Formula  Method  avg. mh* [m0]  Electron DOS mass [m0]  Lightest principal electron mass [m0]  Heaviest principal electron mass [m0]  Energy separation to the next conduction band at the CBM [eV]  Valence-band DOS effective mass [m0]
monoclinic In2Ge2O7  a calculation of effective masses (r2SCAN on HSE06's structure, without spin-orbit coupling)  3.30  0.27  0.26  0.29  4.61  5.38